DFT results

adsorbate-free wurtzite ZnO(10-10), etch step *OH + *OH → *O + H2O(g) (H2O forming from OH and a neighbouring OH; once the site has reacted with 2 HCl), 1.34 nm² cell; r2SCAN+rVV10; Bader charge of the reacting H atom at the transition state 0.62 e
methylated amorphous SiO$_2$ with 2.8 Si-CH$_3$/nm² and 1.4 OH/nm² (model of SiOCH), reaction O-H* + RuO4 → O-RuO3(OH)*, 1.45 nm² cell; r2SCAN+rVV10 (remark: one patch of a glass that a learned potential made; the slab may have a lower form); Bader charge of the reacting H atom at the transition state 0.65 e; Bader charge of the reacting Ru atom at the transition state 2.44 e
H-covered 4H-SiC(000-1) with bilayer steps, reaction SiH3(g) + H* → SiH4(g) (abstraction by a radical) at a surface Si atom at a step's edge, 2.62 nm² cell; r2SCAN+rVV10; Bader charge of the reacting H atom at the transition state -0.49 e
a-HfO$_2$ (6.7 OH/nm²), reaction O-H* + HfCp(NMe2)3 → O-Hf(C5H5)(NMe2)2* + HNMe2 (HfCp(NMe2)3 = (cyclopentadienyl)tris(dimethylamido)hafnium) at a full inhibitor layer of butylamine (bound by BuNH2 + OH* → C4H10N* + H2O; 4.2 per nm²), less one molecule per cell,, 1.19 nm² cell; r2SCAN+rVV10 (remark: a surface atom is drawn up, over an unknown barrier; one patch of a glass that a learned potential made); Bader charge of the reacting H atom at the transition state 0.59 e; Bader charge of the reacting Hf atom at the transition state 2.42 e; Bader charge of the reacting N atom at the transition state -1.19 e
hydroxylated monoclinic ZrO2(-111), with 4.5 bridging OH per nm², reaction O-H* + MoO2Cl2 → O-MoOCl2(OH)*, 1.33 nm² cell; r2SCAN+rVV10; Bader charge of the reacting H atom at the transition state 0.63 e; Bader charge of the reacting Mo atom at the transition state 2.63 e
hydroxylated In$_2$O$_3$ (bixbyite) (111), 3.4 bridging OH/nm^2, reaction O-H* + Hf(NEtMe)4 → O-Hf(NEtMe)3* + HNEtMe (first ligand exchange), 1.78 nm² cell; r2SCAN+rVV10; Bader charge of the reacting H atom at the transition state 0.56 e; Bader charge of the reacting Hf atom at the transition state 2.51 e; Bader charge of the reacting N atom at the transition state -1.21 e
TiN(111) covered by a complete O layer continuing the N sublattice, with H on one third of the O atoms, reaction O-H* + MoCl5 → O-MoCl4* + HCl, 0.93 nm² cell; r2SCAN+rVV10 (remark: the saddle may be that of another motion); Bader charge of the reacting H atom at the transition state 0.34 e; Bader charge of the reacting Mo atom at the transition state 1.77 e; Bader charge of the reacting Cl atom at the transition state -0.26 e
a-TiO$_2$ (4.1 OH/nm²), reaction O-H* + TiCl4 → O-TiCl3* + HCl at a full inhibitor layer of aniline (bound by aniline + OH* → C6H6N* + H2O; 2.7 per nm²), less one molecule per cell,, 1.46 nm² cell; r2SCAN+rVV10 (remark: one patch of a glass that a learned potential made); Bader charge of the reacting H atom at the transition state 0.53 e; Bader charge of the reacting Ti atom at the transition state 2.17 e; Bader charge of the reacting Cl atom at the transition state -0.60 e